Calculated properties

Ti4CoAg [P4/mmm] / WC / D(E) averaged from about 0.2 eV below to about 0.2 eV above E$_F$: 0.654 states/eV per atom / electron spin polarization in an energy window around E$_F$: 0.27 % / highest spin moment of any atom: 0.564 Bohr magnetons
AgIn$_2$ [Fm$\bar{3}$m] / HSE12s / D(E) averaged from about 0.2 eV below to about 0.2 eV above E$_F$: 0.316 states/eV per atom / average band velocity magnitude at E$_F$: 14.83 10⁵ m/s